First-principles data

With GFN1-xTB (tight binding), we obtain for trigonal Al6NAs5 [P3m1] (remark: doubtful: the cell is unstable against strain in DFT) a Voigt–Reuss–Hill shear modulus of 25.12 GPa, an E_Hill of 67.35 GPa, a second-order elastic constant C11 of 109.4 GPa, a second-order elastic constant C12 of 56.99 GPa, a second-order elastic constant C13 of 42.78 GPa and a second-order elastic constant C33 of 130.3 GPa.
With GGA-PBE, we obtain for trigonal Mo2SSe3 [P3m1] (remark: doubtful: it includes the strain energy of another functional's geometry) a heat of formation of -0.70 eV per atom.
With GGA-PBEsol, we obtain for fluorite-type CoSi2 [Fm-3m] (under biaxial strain of -3% in the (001) plane) a calculated band gap of 0.00 eV.
With optB88-vdW, we obtain for Pd2TeSe3 [Pc] (-4.5% biaxial strain in the (001) plane) a DOS near E_F (about ±0.4 eV) of 0.390 states/eV per atom.
Calculations on rhombohedral RbLaS2 [R-3m] (+2% biaxial strain parallel to (0001), zero out-of-plane strain) with GGA-PBE yield a nearest-neighbor distance averaged over all atoms of 3.079 Å, a shortest La–X distance (X in the first shell) of 2.949 Å and a maximum first-shell bond length around lanthanum of 2.949 Å.
With GGA-PBEsol, we obtain for tetragonal MoReS6 [P4/m] (P = 6 GPa) a volume change of -4.242 %.
With PET-OMat-S (machine-learned potential), we obtain for monoclinic CuFeS2O8 [C2/m] a lowest optical phonon frequency at Γ (imaginary shown as negative) of 71.47 cm⁻¹.
Calculations on cubic MgAg4Sn [F-43m] (lattice parameters set to MgCu4Sn values) with GGA-PBE (remark: doubtful) yield a DOS near E_F (about ±0.2 eV) of 0.126 states/eV per atom.
With GGA-PBE, we obtain for HfGe3O8 [Immm] a lowest optical phonon frequency at Γ (imaginary shown as negative) of 52.16 cm⁻¹.
Calculations on orthorhombic HfTaTi2Si4 [Pmmm] with PET-OMat-S (machine-learned potential) yield a lowest optical phonon frequency at Γ (imaginary shown as negative) of -61.86 cm⁻¹.
With GFN1-xTB (tight binding), we obtain for a 2D form of NbS2 a DOS near E_F (about ±0.2 eV) of 1.475 states/eV per atom.
With GGA-PBE, we obtain for rhombohedral PrCuO2 [R-3m] (-2% strain applied along the [1-100] axis) a net magnetic moment μ of 0.50 μ_B/atom.